First-principles data

KLaTe₂ in R3̄m, No. 166 was studied in r²SCAN+D4, where its min. optical phonon freq. at Γ (imag. as negative) equals 87.67 cm-1, its orientationally averaged electronic relative permittivity ε_r,∞ equals 5.623, its long-wavelength index of refraction (isotropic average) equals 2.371 and its optical anisotropy Δn (n_e − n_o) equals -0.351.

Within rVV10, Bi3AlS6 in R3m (on the lattice of Bi3AlSe6) is found to have a min. optical phonon freq. at Γ (imag. as negative) of -85.42 cm-1.

Within DFT (r2SCAN), Rb2K2HgP2 in R-3m is found to have a min. optical phonon freq. at Γ (imag. as negative) of 40.99 cm-1, a κ_l,avg (300 K) of 1.078 W/mK, a phonon thermal conductivity perpendicular to the c-axis at room temperature of 1.041 W/mK, a lattice thermal conductivity parallel to c (300 K) of 1.152 W/mK and an average κ_L at room temperature (isotopically pure) of 1.080 W/mK.

Within r²SCAN+rVV10, ZnSeO4 in I41/a (on the lattice of ZnMoO4) is found to have a min. optical phonon freq. at Γ (imag. as negative) of -42.69 cm-1.

Within hybrid DFT (HSE06), Cu2O in Pn-3m (+1.5% shear strain between [110] and [001]) is found to have a min. optical phonon freq. at Γ (imag. as negative) of 90.94 cm-1.

CdHg₃Se₂Te₂ in R3m, No. 160 was studied in DFT (r2SCAN), where its min. optical phonon freq. at Γ (imag. as negative) equals 16.12 cm-1.

Within DFT (r2SCAN), O₆PbSrTe in P312, No. 149 is found to have a min. optical phonon freq. at Γ (imag. as negative) of 88.40 cm-1, a κ_l,avg (300 K) of 5.227 W/mK, a phonon thermal conductivity perpendicular to the c-axis at room temperature of 6.100 W/mK, a lattice thermal conductivity parallel to c (300 K) of 3.481 W/mK and an average κ_L at room temperature (isotopically pure) of 5.252 W/mK.

Mg₂SeTe₃Zn₂ in Cm, No. 8 was studied in DFT (r2SCAN), where its min. optical phonon freq. at Γ (imag. as negative) equals 43.20 cm-1, its orientationally averaged electronic relative permittivity ε_r,∞ equals 6.043 and its long-wavelength index of refraction (isotropic average) equals 2.458.